Computed values

| Formula | Symmetry | Case | Theory | Remark | Result |
|---|---|---|---|---|---|
| Zr₃Co₃Zn₂Hg | Amm2 | -3% biaxial strain in the (001) plane | r2SCAN | - | calculated energy band gap 0.0 eV |
| MnRuCl₆ | C2/m | - | PBEsol+DMFT | - | largest persistent d-electron local moment in the paramagnet 4.807 μ_B; largest instantaneous d-electron local moment 4.826 μ_B |
| ZrSnSe2Te2 | P-3m1 | -1.5% biaxial strain in the (0001) plane | rev-vdW-DF2 | - | DOS within ~0.2 eV of E_F 0.448 states/eV per atom; elastic strain energy 4.416 meV atom⁻¹; average in-plane normal stress (+ tensile, − compressive) -1.490 GPa |
| MgVI₄ | C2/m | spins 120° spiral | LDA+U | - | highest spin moment of any atom 2.721 μ_B; relative energy (FM start = 0) 19.51 meV per V atom |
| AlWN₃ | Pmc2₁ | - | r2SCAN | - | strong-absorption onset (α = 10 μm⁻¹) 2.120 eV; optical reflectance for 589 nm light 29.66 %; optical constant n at 589 nm 3.328; optical constant k at λ = 589 nm 0.440; optical constant n at 193 nm 2.450; optical constant k at λ = 193 nm 1.651 |
| TaAs2 | C2/m | -2% biaxial strain in the (001) plane | r2SCAN | - | elastic strain energy 14.89 meV atom⁻¹; average in-plane normal stress (+ tensile, − compressive) -6.703 GPa |
| IrAsTe | Pca2₁ | - | TASK | - | directionally averaged hole effective mass (harmonic mean) 0.322 m0; median energy of optical transitions 4.199 eV |
| VNbO4 | I-4m2 | - | LDA+U | - | DOS within ~0.2 eV of E_F 0.045 states/eV per atom; degree of spin polarisation around E_F 78.27 %; highest spin moment of any atom 1.840 μ_B |
| HfPt₂S₂Se₄ | P3m1 | - | r²SCAN+D3(BJ) | - | mean atomic volume 22 Å³/atom |
| C₆H₁₈Cr₂N₁₂ | R3̄ | -0.8% uniaxial strain along [1-100] | rVV10 | - | magnetic moment 0.2 μB/atom |
| V₂GaCl₆ | C2/m | - | r²SCAN+rVV10 | - | formation energy -1.5 eV/atom |
| AuInS2 | Pna21 | - | r2SCAN | - | formation energy -0.5 eV/atom |
| Y₂Pt₃PdZn₂ | P3m1 | - | r2SCAN | - | DOS within ~0.2 eV of E_F 0.367 states/eV per atom; isotropic shear modulus μ (Hill approximation) 45.67 GPa; VRH Young's modulus 122.6 GPa; elastic modulus C11 199.2 GPa; elastic modulus C12 112.1 GPa; elastic modulus C13 90.16 GPa |
| BaGe₃O₄ | P6̄2c | on the lattice of BaSn3O4 | r²SCAN+rVV10 | - | calculated E_g^dir 2.667 eV |
| C₁₂H₄I₄O₂S₄ | P1̄ | at 8 GPa | rVV10 | without LO-TO splitting | highest Γ-point phonon frequency 3201 cm⁻¹ |
| V₂Au | C2/m | - | SevenNet-0 (machine-learned potential) | - | bulk modulus K 185 GPa |
| Li₂CaPbCl₆ | R3 | +3% uniaxial strain along [0001], other dimensions held | HSE06 | - | ⟨d_NN⟩ 2.529 Å; shortest center-to-vertex distance in the Cl coordination polyhedron 2.410 Å; longest Cl–neighbour distance in the first coordination sphere 3.019 Å |
| Sr₃RuO₆ | C2/m | -1.5% uniaxial strain along [100] | TM | - | magnetic moment 0.2 μB/atom |
| LaLuMn₂Al₆ | Fm3̄m | - | LDA | - | Poisson's ratio from the Hill-averaged bulk and shear moduli 0.275; v_L (polycrystal) 5.595 km/s; polycrystalline transverse sound velocity 3.116 km/s; θ_D from elastic constants 393.2 K |
| Na₂ZnSiSe₄ | I4̄ | at 2 GPa | HSE06 | - | ΔV/V -6.778 % |
| Y2Sc2O | P4/mmm | at 8 GPa | rev-vdW-DF2 | - | calculated energy band gap 0.0 eV |
| TiTa₂W₅ | Pm | - | HSE06 | - | calculated energy band gap 0.0 eV |
| Co₅NiGe₄ | Pm | - | SevenNet-l3i5 (machine-learned potential) | - | mean atomic volume 13 Å³/atom |
| Cs₂TeO₂F₄ | I4/mmm | - | mBJ | doubtful | directionally averaged hole effective mass (harmonic mean) 5.896 m0 |